DFT results

We ran GFN1-xTB (tight binding) on ordered Si0.5Ge0.5 (Imm2) (+2% (001) biaxial strain, out-of-plane dimension fixed) and found that its total energy per atom referenced to zero strain is 9.932 meV/atom and its mean in-plane stress σ∥ (positive = tensile) is 3.242 GPa.

When ScInO3 (P3m1) is calculated with SevenNet-0 (machine-learned potential), the softest optical mode frequency at q = 0 (negative if unstable) is 115.5 1/cm.

When Zr3HfBa4O12 (Im-3m) (under biaxial strain of -1% in the (001) plane) is calculated with LDA, the total energy per atom referenced to zero strain is 3.927 meV/atom and the mean in-plane stress σ∥ (positive = tensile) is -4.219 GPa.

When VTa3Ti4C8 (C2/m) (+1.2% uniaxial deformation along [001]) is calculated with PBE (remark: doubtful: the average over energy may be far from the value at the Fermi level itself, and can even change the other way), the DOS within ~0.4 eV of EF is 0.353 states/eV per atom.

We ran optB88-vdW on ordered AlSe0.625S0.375 (Pm) (+2.4% (001) biaxial strain, out-of-plane dimension fixed) and found that its hole eff. mass (directional harmonic avg.) is 0.497 m0.

We ran PBEsol on ordered Sc0.8In0.2N (Immm) (under biaxial strain of +1.5% in the (001) plane) and found that its volume per atom is 11.7 Å3/atom.

When CdIn2S4 (cadmium thioindate) (Fd-3m) is calculated with PET-OMat-S (machine-learned potential), the longitudinal wave speed cL in a polycrystal is 4.441 km/s, the aggregate shear-wave velocity VS is 2.156 km/s and the θD from elastic constants is 250.4 K. As measured, it has a Debye temperature of 480 K (200 K, calorimetric, effective value from heat capacity at this temperature).

When WN (tungsten mononitride) (P6_3mc) is calculated with PBEsol, the DOS within ~0.2 eV of EF is 0.680 states/eV per atom, the Fermi velocity averaged over the Fermi surface is 3.584 10⁵ m/s and the energy relative to the NiAs-type phase is 186.1 meV/atom.

When NbNCl (Pmn2_1) is calculated with SCAN, the theoretical energy band gap is 0.00 eV.

We ran PBE on In4P2AsBi (R3m) and found that its density ρ is 5.510 g/cc, its ⟨dNN⟩ is 2.649 Å, its a is 4.392 Å, its length of lattice vector c is 43.57 Å and its ⟨d⟩ from the Bi site to its 4 NNs is 2.881 Å.

We ran revPBE on ordered Mg0.8Zn0.2O (I4/m) and found that its electron effective mass m* is 0.30 m0.

When AlGa3N3Sb (P3m1) is calculated with TPSS (remark: doubtful: it includes the strain energy of another functional's geometry), the ΔHf is -0.44 eV per atom.

When Al2Ga3InN6 (R3) is calculated with PET-OMAD-S (machine-learned potential), the ΔHf is -0.79 eV per atom.

When TiBe3 (R-3m) is calculated with PBEsol, the net magnetic moment μ is 0.17 μ_B/atom.

We ran PBE on W3ZrSi4 (Pmm2) (uniaxial strain ∥ [010]: +1%, transverse dimensions constant) and found that its DOS within ~0.2 eV of EF is 0.446 states/eV per atom.

We ran SevenNet-0 (machine-learned potential) on GaSbO4 (gallium antimonate) (P3_121) and found that its ΔHf is -1.43 eV per atom.

We ran PBEsol on scheelite-type sodium rhenate(VII) (under biaxial strain of +3.6% in the (001) plane) and found that its volume per atom is 14.5 Å3/atom.

When HfZr2TiO8 (Cm) is calculated with PBE, the volume per atom is 13.7 Å3/atom.

When PbYPTe (P4/mmm) is calculated with MACE-MPA-0 (machine-learned potential), the softest optical mode frequency at q = 0 (negative if unstable) is -58.30 1/cm.

When Ni4Co2FeMn (Pmm2) is calculated with r²SCAN, the net magnetic moment μ is 1.54 μ_B/atom.

When In2Sc5N7 (C2/m) (under biaxial strain of +0.8% in the (010) plane) is calculated with PBEsol, the a is 14.06 Å, the lattice parameter b is 3.194 Å, the length of lattice vector c is 7.850 Å, the density ρ is 5.611 g/cc, the ⟨dNN⟩ is 2.237 Å and the shortest bond length from Sc to its first coordination sphere is 2.208 Å.

We ran PET-OMat-S (machine-learned potential) on Al5GaP3As3 (Cm) and found that its softest optical mode frequency at q = 0 (negative if unstable) is 63.18 1/cm.

When ordered Mg0.5Zn0.5O (P3m1) (sheared by +1.5% between the [1-100] and [11-20] axes) is calculated with MACE-MPA-0 (machine-learned potential) (remark: without LO-TO splitting), the top zone-centre optical mode is 507 1/cm.

We ran PET-OMat-S (machine-learned potential) on Zn2PbPAs (P4mm) and found that its c11 is 83.47 GPa, its c12 is 18.51 GPa, its c13 is 31.95 GPa, its c33 is 73.88 GPa and its c44 is -6.52 GPa.

When ordered Cd0.25Hg0.75Te (P-43m) is calculated with Stillinger-Weber (force field), the bulk modulus K is 42 GPa.

We ran PET-OMAD-S (machine-learned potential) on BiHgAgS3 (Cc) and found that its bulk modulus K is 40 GPa.

When TiSi3Ge4 (P-43m) is calculated with PET-OMat-S (machine-learned potential), the bulk modulus K is 63 GPa.

We ran Stillinger-Weber (force field) on a sheet of WMoSeS2Te (+1.6% uniaxial strain along a shortest lattice vector) and found that its total energy per atom referenced to zero strain is 2.283 meV/atom and its in-plane uniaxial stress (+ tensile, − compressive) is 1.452 N/m.

When SnTiPb2O6 (Fm-3m) is calculated with r²SCAN, the hole eff. mass (directional harmonic avg.) is 0.844 m0.

When Lu5Fe2In4 (Pbam) is calculated with PBE, the net magnetic moment μ is 0.22 μ_B/atom.

We ran mBJ on NbTa3N4O4 (Cm) (remark: doubtful) and found that its hole eff. mass (directional harmonic avg.) is 1.391 m0.

We ran PET-OMat-S (machine-learned potential) on wolframite nickel tungsten oxide (-3% (100) biaxial strain, out-of-plane dimension fixed) and found that its total energy per atom referenced to zero strain is 24.79 meV/atom and its mean in-plane stress σ∥ (positive = tensile) is -12.61 GPa.